DFT-HSE06 run on Cu₄TlS₃ (space group P4/mmm), neutral copper interstitial (Cuᵢ), 32-atom cell, from the pure elements (remark: doubtful: it includes the strain energy of another functional's geometry) finished: energy of formation = 0.2 eV
DFT-HSE06 run on Mg2Zn3S4Se (space group Cm) finished: a-axis length = 20.51 Å, length of lattice vector b = 3.941 Å, unit-cell edge length c = 5.571 Å
DFT-r2SCAN run on (110)-oriented Ti₂Pd₂AlSb surface (space group I4̄2d), 4.3 Å film finished: work function φ = 4.2 eV
DFT-r2SCAN run on CuPt-ordered InGaSb₂ finished: a-axis length = 4.488 Å, unit-cell edge length c = 22.06 Å
DFT-HSE06 run on Ti2ZrMoC4 (space group R3m), neutral C vacancy (next to 3 Mo and 3 Ti), 32-atom cell (remark: doubtful: the average over energy may be far from the value at the Fermi level itself, and can even change the other way) finished: density of states within about 0.4 eV of the Fermi energy = 0.218 states/eV per atom
GAM run on Y3NiAl3Ge2 (space group P-62m), (10-10) surface, 11.9 Å film finished: surface energy γ = 1.3 J/m2
HSEsol run on Au₁₀Zn₂Bi (space group P1̄) finished: density of states within about 0.4 eV of the Fermi energy = 0.282 states/eV per atom
MVS run on Al₃GaSe₄TeS (space group Pm) finished: computed bandgap = 2.6 eV
DFT-PBEsol run on Cs₂GeBr₄ClI (space group I4mm) finished: average volume per atom = 35 Å³ per atom
rev-vdW-DF2 run on SrAuCuSi₂ (space group I4̄m2) finished: density of states within about 0.4 eV of the Fermi energy = 0.323 states/eV per atom
LDA+SOC run on AlSiTe (space group R-3m), sheet, 2 layers finished: cleaving energy = 0.1 J/m2
DFT-HSE06 run on (100)-oriented BaSrPtO₃ surface (space group C2/m), 19.4 Å film finished: ionization potential (IP) = 2.9 eV